DFT results

When a W(B) center in c-boron nitride (charge +1, 2 unpaired electrons) is calculated with DFT-PBEsol (remark: from a small supercell, whose images affect the defect strongly), the on-site force constant of W (in any direction) is 40.5 eV/Å².
When a W(Zn) center in indium gallium zinc oxide (#160) (ordered model, charge +4) is calculated with DFT (r2SCAN), the on-site force constant of W (softest direction) is 46.2 eV/Å², the on-site force constant of W (intermediate direction) is 64.0 eV/Å² and the on-site force constant of W (stiffest direction) is 64.0 eV/Å².
When a W(B) center in cubic boron arsenide (#216) (charge -1, W relaxed off the site, like an interstitial beside a vacancy) is calculated with DFT (r2SCAN) (remark: rough, as its electronic state depends on the k-points), the on-site force constant of W (softest direction) is 26.5 eV/Å², the on-site force constant of W (intermediate direction) is 27.8 eV/Å² and the on-site force constant of W (stiffest direction) is 30.1 eV/Å².
When a W(C) center in zincblende silicon carbide (charge +4, W relaxed off the site, like an interstitial beside a vacancy) is calculated with hybrid DFT (HSE06), the on-site force constant of W (softest direction) is 29.9 eV/Å², the on-site force constant of W (intermediate direction) is 41.3 eV/Å² and the on-site force constant of W (stiffest direction) is 41.3 eV/Å².